A neutral Ga-on-P antisite (site 2 of 2) in Ga2PAs (R3m) (32-atom cell) was studied in PBEsol (remark: doubtful), where its total magnetic moment per cell equals 0.123 Bohr magnetons and its largest single-site spin moment (m_max) equals 0.016 Bohr magnetons.
Within PBEsol, a neutral N vacancy in Zr2CN (P4/nmm) (32-atom cell) is found to have a mean radial displacement of the defect's first coordination shell (positive outward) of 0.076 Å and a largest atomic shift in the host crystal of 0.086 Å.
Within PBEsol, BaIn2SiGe (100) (I4mm) (6.9 Å slab) is found to have a surface energy σ of 0.54 J/m2.
Within PBE+D3(BJ), a two-dimensional crystal of CdInAlS4 (R3m) (number of layers: 1) is found to have a mean distance to the closest neighbouring atom of 2.376 Å, a z_max − z_min of the atomic positions of 9.515 Å and a cell parameter a of 3.837 Å.
A neutral Te vacancy (VTe) (site 4 of 4) in BiSb3Se2Te4 (Cm) (30-atom supercell, elemental reference states) was studied in PET-MAD-S 1.6+D3(BJ) (machine-learned potential), where its E_form equals 1.85 eV.
Within PBEsol, a substitutional N impurity at the O site (NO) (site 3 of 4) in MgZn3O4 (Pm) (6.25% N doping) is found to have a cell parameter a of 5.173 Å, a lattice constant b of 3.263 Å, a c-axis length of 5.625 Å, a ⟨d_NN⟩ (dopant site, 4-fold coordination) of 1.964 Å and a lattice volume change on a per-atom basis of 0.107 %.
The (010) surface of AgInSn (Amm2) (6.9 Å film) was studied in PBEsol, where its surface energy σ equals 0.62 J/m2.
A two-dimensional crystal of ZrSnS2Se2 was studied in MS2 (remark: doubtful), where its IP equals 6.20 eV.